First-principles data

NaBrO2·3H2O in P-1 was studied in r²SCAN + spin-orbit coupling, where its r2SCAN+SOC band gap equals 2.63 eV.
Within r2SCAN, hexagonal CaMg3Pd2 in P6/mmm is found to have a magnetization M of 0.07 Bohr magnetons per atom.
Within r²SCAN+rVV10, monoclinic C8H18Cu2I2N2 in P2_1/c is found to have an elastic stiffness C46 of 1.4 GPa.
tetragonal Nb2NiPt9 in P4/mmm was studied in r2SCAN, where its density of states at the Fermi level equals 0.49 per eV per atom.